| crystal | space group | case | functional | remark | result |
|---|---|---|---|---|---|
| Tl2KCl4 | #12 | - | r2SCAN+rVV10 | - | mn* at 11° to the bc-plane normal 1.8 mₑ; electron effective mass along b 4.6 mₑ; effective mass mn* for electrons 11° away from the c axis 7.1 mₑ |
| K2RbCsSb2O5 | #8 | - | HSE | - | calculated lowest direct bandgap 3.97 eV; calculated SOC-corrected band gap 3.94 eV; calculated lowest direct energy gap with spin–orbit effects 3.96 eV |
| GaNi2LaSb | #129 | - | r²SCAN | - | perceptual lightness L* 71; CIE a* 3; b* 1; chroma C* 4 |
| Cu2PtMg6 | #71 | - | r²SCAN | - | ρλ figure of merit along the worst transport axis 16.5 ×10⁻¹⁶ Ω m² |
| RuMnLaSi2 | #119 | - | r²SCAN | - | abs. cross section per particle volume (small sphere in water, 400–700 nm) 15 μm²/μm³; abs. cross section per particle volume (small sphere in water, 700–1350 nm) 4.9 μm²/μm³ |
| ThRu2 | Fd-3m | 99Ru Mössbauer spectrum | r²SCAN | - | ηQ(Ru) 0.00 |
| C12H12Ag2N8Zn | P-421c | - | r2SCAN+rVV10 | - | rigidity modulus 10.6 GPa; E-modulus 27.6 GPa; Poisson's ratio σ 0.30; ρ_calc 2.40 g/cm^3; incompressibility K 22.1 GPa; universal elastic anisotropy index 0.56 |
| Pd3Te4 | R-3m | - | r2SCAN+rVV10 | - | width of the hyperbolic region 0.00 eV; average imaginary part of the interband relative permittivity (800–2500 nm) 57 |
| Ta2CAs | #160 | - | r²SCAN | - | rigidity modulus 132 GPa; E-modulus 333 GPa; Poisson's ratio σ 0.26; ρ_calc 13.2 g/cm^3; incompressibility K 231 GPa; universal elastic anisotropy index 0.34 |
| Al16Rh7Hf6 | #225 | - | r²SCAN | - | E_form -0.86 eV/atom |
| Pm2O3 | P-3m1 | - | r2SCAN shifted to the HSE06 gap | 4f levels left out | direct absorption onset at α = 1 μm⁻¹ 6.01 eV; calculated offset of the absorption onset above the band gap 0.67 eV; direct absorption onset at α = 10 μm⁻¹ 6.16 eV; direct-transition absorption coefficient α(589 nm) 0.00 per μm; ideal solar conversion efficiency of a 0.5 micron thick PV cell without phonon-assisted absorption 0.0 % |
| Zr2HfNp3N6 | #12 | 237Np Mössbauer spectrum | r²SCAN | - | site-averaged isomer shift δIS (rel. to NpAl2) 2 mm/s |
| tin(II) metaphosphate | #61 | - | r2SCAN+rVV10 | - | cell volume per atom 15.0 Å³/atom |
| MoY3C3 | #63 | - | r²SCAN | - | elastic stiffness C11 229 GPa; elastic stiffness C12 105 GPa; elastic stiffness C13 64.8 GPa; elastic stiffness C22 182 GPa; elastic stiffness C23 51.5 GPa; elastic stiffness C33 254 GPa |
| RuP3O9 | #2 | - | HSE | - | calculated band gap 2.57 eV |
| Co2YP2 | #129 | - | r²SCAN | - | elastic stiffness C11 281 GPa; elastic stiffness C12 90.7 GPa; elastic stiffness C13 115 GPa; elastic stiffness C33 298 GPa; elastic stiffness C44 106 GPa; elastic stiffness C66 66.0 GPa |
| Y2InSbO7 | Imma | - | r²SCAN | - | dNN(Sb–O) 1.97 angstrom; dNN(In–O) 2.13 angstrom; dNN(Y–O) 2.21 angstrom |
| GaNi6Cr | #123 | - | r²SCAN | - | n(Cr 3d) per atom summed over filled states 5.1; Cr 3d-band center vs. EF (occupied states) -2.58 eV; n(Ni 3d) per atom summed over filled states 8.8; Ni 3d-band center vs. EF (occupied states) -2.08 eV; n(Ga 4s) per atom summed over filled states 1.3; Ga 4s-band center vs. EF (occupied states) -7.63 eV |
| GaZnCu2La | #119 | - | r²SCAN | - | abs. cross section per particle volume (small sphere in water, 400–700 nm) 24 μm²/μm³; abs. cross section per particle volume (small sphere in water, 700–1350 nm) 4.1 μm²/μm³ |
| lithium hexafluorotitanate | #136 | - | r²SCAN | - | n(Ti 3d) per atom summed over filled states 1.7; Ti 3d-band center vs. VBM (occupied states) -2.83 eV; n(F 2p) per atom summed over filled states 5.6; F 2p-band center vs. VBM (occupied states) -1.61 eV |
| AlZn3Sr2 | #8 | - | r²SCAN | - | free-carrier plasma energy without interband screening 3.54 eV; unscreened plasma energy (minimum over polarisation directions) 2.83 eV; lowest-energy plasmon 11.10 eV; localized surface plasmon resonance quality factor −ε1/ε2 at 633 nm 0.41; solar absorptance αs (opaque) 38 %; luminous transmittance T_lum for a 10 nm thin film 26 % |
| Ga3Zn2Ba2 | #12 | - | r²SCAN | - | Vzz(Ba) -6.95 ×10²¹ V/m²; ηQ(Ba) 0.81; magnitude of CQ(Ba) 39.7 MHz; Ba NQR frequency ν_NQR (highest line) 21.9 MHz; Vzz(Zn) 5.34 ×10²¹ V/m²; ηQ(Zn) 0.77 |
| SrSiTeO6 | #163 | - | r2SCAN shifted to the HSE06 gap | - | n⊥c (λ = 589 nm) 1.80; refractive index along the c axis at 589 nm 1.74 |
| Pd3Cr | #139 | - | r²SCAN | - | free-carrier plasma energy without interband screening 4.62 eV; unscreened plasma energy (minimum over polarisation directions) 4.13 eV; lowest-energy plasmon 8.15 eV; localized surface plasmon resonance quality factor −ε1/ε2 at 633 nm 0.63; solar absorptance αs (opaque) 31 %; luminous transmittance T_lum for a 10 nm thin film 28 % |